formula & space group & case & method & remark & result \\
\hline
4Hb-tantalum disulfide & - & (0001) in-plane biaxial strain of -1% & r²SCAN+D3(BJ) & - & strain normal to the (0001) plane 0.349 % \\
monoclinic ordered Sn0.5Ge0.5S0.75Te0.25 & Pm & - & rev-vdW-DF2 & - & volume 26.3 Å³ per atom \\
orthorhombic intermetallic TaNb2Au6Pb3 & Cmmm & - & DFT-LDA & - & volume 19.1 Å³ per atom \\
antiperovskite La3InO & Pm-3m & +1.5% uniaxial strain along [110] & GGA-PBEsol & - & lowest optical phonon at the zone centre (negative if imaginary) 82.11 cm⁻¹ \\
NbRh & P4/mmm & +1.2% shear strain between [100] and [001] & GGA-PBEsol & without LO-TO splitting & highest zone-center phonon frequency 222 cm⁻¹ \\
Fe2Si & P-3m1 & +2.25% shear strain between [0001] and [11-20] & PBEsol+DMFT & - & calculated band gap 0.00 eV \\
CsCl-type CuSc & - & - & WC & - & density of states within about 0.4 eV of the Fermi level 0.824 states/eV per atom \\
trigonal Cu3CsSSe & P3m1 & - & r²SCAN & - & static dielectric constant 6.6 \\
tetragonal intermetallic Nb2Cu & I4/mcm & - & r²SCAN & - & resistivity from phonons at 300 K (in the basal plane) 64.94 μΩ cm; resistivity from phonons at 300 K (along c) 64.60 μΩ cm; electron-phonon coupling constant λ 0.531; electrons' mean free path at 300 K 2.546 nm \\
tetragonal iron nickel silicide FeNiSi2 & P4/mmm & - & r²SCAN & - & density 6.601 g/cm³; mean distance to the nearest neighbour 2.409 Å; lattice constant a 3.855 Å; lattice constant c 2.890 Å; mean distance from the Ni site to its 8 nearest neighbours 2.409 Å \\
monoclinic TeSe2 & C2 & - & HSE06+D3 & - & shortest distance from Se to its first shell of neighbours 2.380 Å; longest distance from Se to its first shell of neighbours 2.562 Å \\
orthorhombic ruthenium lithium oxide RuLiO3 & Pmmm & - & MACE-MPA-0 (machine-learned potential) & - & lowest optical phonon at the zone centre (negative if imaginary) 108.4 cm⁻¹ \\